First-principles data

disilicon dinitride oxide (Si2ON2) [Cmc2_1], point defect K_Si
functional: r²SCAN
remark: the spin is unsure
number of singly occupied orbitals in the +2 charge state: 1
number of singly occupied orbitals in the +1 charge state: 0.0
number of singly occupied orbitals in the -1 charge state: 2
number of singly occupied orbitals in the -2 charge state: 1
number of singly occupied orbitals in the -3 charge state: 0.0
K local moment for q = +2 (PAW sphere): 0.00 μ_B